Relaxed structures from a DFT study of these cases:
- tetrakis(dimethylamido)hafnium adsorbed on a full inhibitor layer of (3-aminopropyl)triethoxysilane (bound by APTES + H* → SiC7H18NO2* + C2H6O; 1.7 per nm²) on amorphous HfO2 with 6.7 OH per nm²
- the reaction Hf(NMe2)4 → HfC8H24N4(H)* (in which the surface's O-H bond parts, with what it took from the surface in brackets; Hf(NMe2)4 = tetrakis(dimethylamido)hafnium) at a full inhibitor layer of (3-aminopropyl)triethoxysilane (bound by APTES + H* → SiC7H18NO2* + C2H6O; 1.7 per nm²) on amorphous HfO2 with 6.7 OH per nm²
- the reaction [C7H17NO2Si]H* + Hf(NMe2)4 → [C7H17NO2Si]Hf(NMe2)3* + HNMe2 (Hf(NMe2)4 = tetrakis(dimethylamido)hafnium) at a full inhibitor layer of (3-aminopropyl)triethoxysilane (bound by APTES + H* → SiC7H18NO2* + C2H6O; 1.7 per nm²) on amorphous HfO2 with 6.7 OH per nm²
- the reaction O-H* + Hf(NMe2)4 → O-Hf(NMe2)3* + HNMe2 (Hf(NMe2)4 = tetrakis(dimethylamido)hafnium) at a full inhibitor layer of (3-aminopropyl)triethoxysilane (bound by APTES + H* → SiC7H18NO2* + C2H6O; 1.7 per nm²) on amorphous HfO2 with 6.7 OH per nm²
- tetrakis(dimethylamido)hafnium adsorbed on a full inhibitor layer of (3-aminopropyl)triethoxysilane (bound by APTES + H* → SiC7H18NO2* + C2H6O; 1.7 per nm²), less one molecule per cell, on amorphous HfO2 with 6.7 OH per nm²
- the reaction Hf(NMe2)4 → HfC8H24N4(H)* (in which the surface's O-H bond parts, with what it took from the surface in brackets; Hf(NMe2)4 = tetrakis(dimethylamido)hafnium) at a full inhibitor layer of (3-aminopropyl)triethoxysilane (bound by APTES + H* → SiC7H18NO2* + C2H6O; 1.7 per nm²), less one molecule per cell, on amorphous HfO2 with 6.7 OH per nm²
- the reaction O-H* + Hf(NMe2)4 → O-Hf(NMe2)3* + HNMe2 (Hf(NMe2)4 = tetrakis(dimethylamido)hafnium) at a full inhibitor layer of (3-aminopropyl)triethoxysilane (bound by APTES + H* → SiC7H18NO2* + C2H6O; 1.7 per nm²), less one molecule per cell, on amorphous HfO2 with 6.7 OH per nm²
- the reaction [C7H17NO2Si]H* + Hf(NMe2)4 → [C7H17NO2Si]Hf(NMe2)3* + HNMe2 (Hf(NMe2)4 = tetrakis(dimethylamido)hafnium) at a full inhibitor layer of (3-aminopropyl)triethoxysilane (bound by APTES + H* → SiC7H18NO2* + C2H6O; 1.7 per nm²), less one molecule per cell, on amorphous HfO2 with 6.7 OH per nm²

They can include metastable forms and reference structures, such as a clean host or a free molecule. Learned potentials proposed many of the starting structures, and made any amorphous part.

A slab (C15H55Hf29N5O65Si), relaxed in r2SCAN+rVV10 with the first 49 atoms held:
170
Lattice="11.0452 0 0 -0.3012 10.8186 0 0 0 32.5" pbc="T T F"
H 3.936 6.808 6
O 4.147 7.473 6.655
H 0.503 1.544 7.021
H 2.618 3.776 7.005
O 1.034 0.885 7.479
O 1.971 3.436 7.627
H 6.892 8.544 7.691
O 1.544 9.102 7.869
O 9.528 8.735 8.066
Hf 3.057 7.979 8.209
H 4.377 10.627 8.22
O 2.018 6.307 8.3
O 4.565 9.685 8.312
O 6.901 8.257 8.61
Hf -0.088 9.996 8.559
O 10.165 4.413 8.75
Hf 2.333 1.742 8.914
O 4.261 1.958 8.916
Hf 1.026 4.792 8.981
H 6.879 6.044 8.958
O 9.872 0.572 9.287
O 6.962 5.309 9.578
O 7.571 2.533 9.751
Hf 8.725 8.243 9.782
O 1.72 0.124 9.932
Hf 5.617 9.168 10.042
O 1.548 3.061 10.13
Hf 8.717 4.309 10.109
O 3.958 7.954 10.117
Hf 5.618 2.347 10.356
O 9.403 6.454 10.389
O 10.53 9.066 10.431
O 5.564 0.263 10.567
Hf 8.797 1.012 10.78
O 7.66 9.826 10.836
O 0.983 5.385 10.872
O 5.046 4.194 10.951
O 6.887 7.56 10.973
O 9.74 2.813 11.216
Hf 6.206 5.764 11.69
O 1.466 8.172 11.661
Hf 0.733 10.249 11.7
Hf -0.152 6.857 11.828
Hf 0.517 3.438 11.92
O 7.726 4.499 11.956
O 4.279 2.079 12.061
O 6.846 1.814 12.203
Hf 3.387 7.977 12.179
O 5.192 9.052 12.168
O 9.954 0.168 12.251
O 0.983 1.479 12.338
O 4.177 6.112 12.338
O 2.79 10.163 12.542
Hf 5.187 0.301 12.645
O 10.294 5.035 12.59
Hf 4.033 3.991 12.788
O 9.385 8.094 12.792
Hf 7.356 8.734 12.784
O 2.08 3.894 13.15
O 6.722 6.901 13.479
Hf 7.491 3.116 13.612
O 5.792 4.236 13.612
O 6.664 10.469 13.605
O 0.451 9.892 13.709
O 0.378 6.867 13.899
Hf 10.762 1.055 13.964
O -0.083 3.147 14.219
O 3.034 8.124 14.237
O 8.843 1.712 14.311
O 4.356 0.218 14.502
Hf 10.23 5.144 14.572
Hf 10.141 8.567 14.718
Hf 2.234 10.079 14.723
O 8.282 4.704 14.768
H 5.83 4.805 14.929
O 7.941 8.746 14.891
O 3.225 5.218 14.98
O 1.557 1.218 15.065
Hf 1.865 3.31 15.126
O 6.568 1.904 15.193
O 3.89 2.869 15.177
Hf 7.937 0.157 15.337
Hf 1.938 6.799 15.331
O 9.654 10.483 15.314
Hf 7.425 6.672 15.37
O 9.468 6.817 15.63
O 0.775 5.045 15.795
O 0.989 8.605 15.834
O 5.915 5.241 15.857
Hf 4.896 1.351 16.054
O 5.975 10.55 16.628
H 5.783 9.601 16.735
Hf 4.179 4.722 16.769
O 3.056 10.624 16.765
H 0.402 0.628 16.961
H 9.796 4.065 16.967
O 6.603 7.569 16.961
H 9.3 1.726 17.128
O 2.985 6.534 17.097
O 2.367 3.588 17.221
H 8.137 3.546 17.33
N 8.747 0.968 17.527
H 6.023 7.046 17.539
O 4.995 2.814 17.62
H 1.673 4.172 17.551
H 9.314 9.832 17.622
C 9.015 4.051 17.748
H 3.233 7.188 17.768
H 8.736 5.105 17.919
C 0.149 0.414 18
H 0.482 9.182 18.004
C 9.728 0.011 18.066
Si 2.557 10.304 18.267
H 4.541 2.566 18.436
O 4.843 5.581 18.482
H 7.461 9.228 18.522
C 0.737 10.109 18.527
H 0.305 1.346 18.558
H 6.342 0.207 18.804
H 0.221 4.571 18.82
O 3.282 8.892 18.774
N 9.507 3.417 18.949
H 5.51 5.08 18.958
H 9.205 10.608 19.142
O 3.429 0.754 19.177
H 7.211 4.541 19.512
H 6.079 8.731 19.473
C 6.962 9.377 19.472
C 10.533 4.224 19.566
H 2.52 6.351 19.607
H 1.133 7.459 19.601
H 0.548 9.934 19.593
Hf 8.553 1.742 19.674
H 2.803 3.316 19.668
N 6.565 10.791 19.651
H 10.127 5.136 20.035
C 2.07 7.212 20.102
C 3.026 8.39 20.097
H 1.726 1.164 20.294
H 0.035 3.664 20.327
H 7.617 9.08 20.293
C 2.815 1.276 20.355
C 3.174 2.736 20.515
H 3.989 8.08 20.513
H 4.259 2.867 20.58
C 6.995 4.3 20.553
H 2.636 9.195 20.734
H 4.824 10.155 20.673
C 5.948 0.039 20.801
N 7.279 2.911 20.838
H 5.944 4.554 20.767
H 5.556 1.045 20.901
H 9.694 9.803 20.898
H 1.847 6.934 21.135
H 3.159 0.703 21.226
N 9.698 1.05 21.233
H 7.604 4.977 21.177
H 2.735 3.138 21.431
C 9.914 10.578 21.633
H 6.199 10.594 21.704
H -0.038 10.601 21.777
H 9.64 3.014 22.012
C 10.061 2.034 22.242
C 6.938 2.648 22.222
H 0.11 2.145 22.311
H 5.852 2.703 22.409
H 7.282 1.664 22.54
H 9.478 10.26 22.592
H 7.403 3.392 22.888
H 9.702 1.74 23.24

A slab (C13H48Hf29N4O65Si), relaxed in r2SCAN+rVV10 with the first 49 atoms held:
160
Lattice="11.0452 0 0 -0.3012 10.8186 0 0 0 32.5" pbc="T T F"
H 3.936 6.808 6
O 4.147 7.473 6.655
H 0.503 1.544 7.021
H 2.618 3.776 7.005
O 1.034 0.885 7.479
O 1.971 3.436 7.627
H 6.892 8.544 7.691
O 1.544 9.102 7.869
O 9.528 8.735 8.066
Hf 3.057 7.979 8.209
H 4.377 10.627 8.22
O 2.018 6.307 8.3
O 4.565 9.685 8.312
O 6.901 8.257 8.61
Hf -0.088 9.996 8.559
O 10.165 4.413 8.75
Hf 2.333 1.742 8.914
O 4.261 1.958 8.916
Hf 1.026 4.792 8.981
H 6.879 6.044 8.958
O 9.872 0.572 9.287
O 6.962 5.309 9.578
O 7.571 2.533 9.751
Hf 8.725 8.243 9.782
O 1.72 0.124 9.932
Hf 5.617 9.168 10.042
O 1.548 3.061 10.13
Hf 8.717 4.309 10.109
O 3.958 7.954 10.117
Hf 5.618 2.347 10.356
O 9.403 6.454 10.389
O 10.53 9.066 10.431
O 5.564 0.263 10.567
Hf 8.797 1.012 10.78
O 7.66 9.826 10.836
O 0.983 5.385 10.872
O 5.046 4.194 10.951
O 6.887 7.56 10.973
O 9.74 2.813 11.216
Hf 6.206 5.764 11.69
O 1.466 8.172 11.661
Hf 0.733 10.249 11.7
Hf -0.152 6.857 11.828
Hf 0.517 3.438 11.92
O 7.726 4.499 11.956
O 4.279 2.079 12.061
O 6.846 1.814 12.203
Hf 3.387 7.977 12.179
O 5.192 9.052 12.168
O 9.961 0.16 12.244
O 0.984 1.477 12.331
O 4.172 6.111 12.332
O 2.801 10.165 12.547
O 10.289 5.031 12.584
Hf 5.175 0.303 12.651
Hf 4.02 4.001 12.765
O 9.389 8.091 12.784
Hf 7.36 8.724 12.772
O 2.081 3.863 13.163
O 6.726 6.894 13.474
Hf 7.466 3.113 13.628
O 5.761 4.226 13.624
O 6.673 10.467 13.576
O 0.46 9.89 13.707
O 0.384 6.855 13.898
Hf 10.769 1.056 13.954
O -0.088 3.146 14.223
O 3.031 8.108 14.242
O 8.846 1.717 14.285
O 4.371 0.217 14.522
Hf 10.213 5.137 14.566
Hf 10.151 8.567 14.71
Hf 2.242 10.076 14.729
O 8.271 4.688 14.811
H 5.773 4.876 14.933
O 7.936 8.749 14.871
O 3.199 5.178 15.002
O 1.542 1.214 15.066
O 6.551 1.867 15.157
Hf 1.853 3.315 15.162
Hf 7.926 0.155 15.282
O 3.863 2.841 15.322
Hf 1.94 6.776 15.348
O 9.651 10.48 15.304
Hf 7.409 6.699 15.379
O 9.461 6.827 15.608
O 0.733 5.041 15.813
O 5.855 5.33 15.846
O 0.988 8.595 15.831
Hf 4.906 1.32 16.119
O 6.078 10.583 16.681
H 9.628 1.669 16.772
Hf 4.171 4.67 16.817
O 3.021 10.622 16.759
H 5.962 9.635 16.887
H 0.484 0.502 16.984
O 6.632 7.638 16.984
O 2.928 6.469 17.151
O 2.322 3.601 17.261
N 8.983 1.174 17.39
H 8.858 5.673 17.458
H 6.035 7.113 17.54
O 5.088 2.848 17.584
H 1.651 4.198 17.617
H 9.185 9.923 17.671
H 7.585 4.475 17.759
H 3.153 7.154 17.804
C 0.215 0.302 18.024
H 0.463 9.033 18.007
C 9.75 0.094 18.064
C 8.38 5.062 18.234
H 5.741 2.802 18.323
Si 2.575 10.189 18.255
H -0.043 5.487 18.513
O 4.9 5.538 18.508
C 0.75 9.947 18.534
H 0.466 1.221 18.575
O 3.384 8.799 18.642
N 9.366 4.21 18.879
H 7.915 5.762 18.946
H 5.599 5.079 18.977
H 9.418 0.022 19.13
H 7.13 0.378 19.228
O 3.411 0.596 19.21
Hf 8.804 2.307 19.189
C 10.504 4.973 19.349
H 5.482 0.781 19.58
H 0.589 9.762 19.604
H 4.969 8.015 19.65
N 6.839 2.416 19.757
H 0.187 4.322 19.838
C 6.507 0.995 19.897
C 4.018 8.498 19.888
H 3.001 3.036 19.952
H 1.395 2.321 20.095
H 10.202 5.749 20.07
H 2.99 6.635 20.169
H 4.23 9.428 20.427
C 3.026 0.964 20.524
C 2.393 2.341 20.534
H 5.108 3.303 20.6
H 6.592 4.258 20.726
C 3.157 7.566 20.714
C 6.192 3.24 20.758
H 10.318 10.741 20.805
H 6.652 0.639 20.928
N 9.762 1.835 20.929
H 2.191 8.023 20.944
H 2.343 0.219 20.951
H 3.929 0.964 21.147
C 10.421 0.704 21.536
H 9.032 3.737 21.512
H 2.307 2.712 21.559
H 3.657 7.323 21.655
H 6.357 2.852 21.774
C 9.563 2.877 21.931
H 0.336 0.997 21.984
H 9.812 0.267 22.342
H 10.525 3.244 22.316
H 8.981 2.508 22.788
